Calculated properties

| Compound | Space group | Method | Result |
|---|---|---|---|
| CeCu3Mn4O12 | Im-3 | r2SCAN+U | shear modulus 87.3 GPa; Young's modulus 230 GPa; Poisson ratio 0.32; density 6.28 g/cm³; hydrostatic bulk modulus 213 GPa; universal anisotropy index 0.13 |
| Ba7Ti(BO3)6 | R-3 | r²SCAN | quadrupole coupling size (B) 2.51 MHz; highest NQR line (B) 1.28 MHz |
| C10H18F6N4Si | P21/c | r2SCAN+rVV10 | nearest neighbours (H–C) 1.08 Å; nearest neighbours (N–C) 1.33 Å; nearest neighbours (Si–F) 1.69 Å |
| Na2CrSb2S6 | C2/m | r²SCAN | volume 22.4 Å³/atom |
| Ba2Ag5CmS6 | C2/m | r²SCAN | calculated band gap with spin-orbit coupling 1.69 eV |
| ErPt2 | Fd-3m | r²SCAN | nearest neighbours (Pt–Pt) 2.69 Å; nearest neighbours (Er–Pt) 3.15 Å |
| Ra3SrPo4 | Cmmm | r2SCAN+rVV10 | energy above hull 19 meV/atom; cohesive energy 3.83 eV/atom; density 7.06 g/cm³; formation energy with spin-orbit coupling -1.645 eV/atom |
| Sc3Rh2Ga4 | C2/m | r²SCAN | elastic constant (C46) -9.3 GPa |
| Ga4Al2O9 | P-3c1 | r2SCAN shifted to the HSE06 gap | refractive index at 589 nm (across c) 1.88; refractive index at 589 nm (along c) 1.85 |
| HfCr6P4 | P-6m2 | r²SCAN | elastic constant (C11) 261 GPa; elastic constant (C12) 43.9 GPa; elastic constant (C13) 86.9 GPa; elastic constant (C33) 264 GPa; elastic constant (C44) 122 GPa |
| Pt6InAl | P4/mmm | r²SCAN | calculated band gap 0.00 eV |
| Ba4CaMg3 | Pmmm | r²SCAN | reflectance (450 nm) 46 %; reflectance (550 nm) 48 %; reflectance (633 nm) 51 %; reflectance (650 nm) 55 % |
| Li3Nd2YSe6 | C2/m | r²SCAN | electron density of states mass 1.1 m_e; effective density of conduction states at 300 K 3.1e+19 per cm³; distance to the next conduction band 0.51 eV; hole mass 0.76 m_e; hole density of states mass 1.6 m_e; effective density of valence states at 300 K 5.1e+19 per cm³ |
| Ni6Zn5Ge | Cmmm | r²SCAN | mean Bader basin volume (Ni) 11.9 Å³; mean Bader basin volume (Zn) 11.1 Å³; mean Bader basin volume (Ge) 13.1 Å³ |
| NaNbO3 | Pna21 | r²SCAN | hole mass (along a) 2.6 m_e; hole mass (along b) 3.0 m_e; hole mass (along c) 28 m_e |
| Ba2Ca3Sb4 | P21/c | r2SCAN+rVV10 | mean electron effective mass 2.90 m_e |
| Ca4PdAgAu2 | R-3m | r²SCAN | calculated band gap 0.00 eV |
| Fe4Rh2Pd3 | P-3m1 | r²SCAN | volume 13.8 Å³/atom |
| Ni4Rh | I4/m | r²SCAN | reflectance (450 nm) 70 %; reflectance (550 nm) 68 %; reflectance (633 nm) 71 %; reflectance (650 nm) 71 % |
| Mn2HfTiO6 | R3 | r2SCAN+U | mean Bader charge (Mn) 1.53 e; mean Bader charge (Hf) 2.69 e; mean Bader charge (Ti) 2.40 e; mean Bader charge (O) -1.36 e |
| Y6BiAs2Te3 | C2/m | r2SCAN+rVV10 | formation energy -1.63 eV/atom |
| La6Ir2PtAu3 | C2/m | r²SCAN | shear modulus 25.8 GPa; Young's modulus 68.6 GPa; Poisson ratio 0.33; density 9.84 g/cm³; hydrostatic bulk modulus 66.1 GPa; universal anisotropy index 0.77 |
| Pt5Zn | C2/m | r²SCAN | states at the Fermi level per eV per atom of its element (Pt 5d) 1.05; states at the Fermi level per eV per atom of its element (Zn 3d) 0.009 |
| CsRbWS4 | P21/m | r2SCAN+rVV10 | distance to the next valence band 0.00 eV |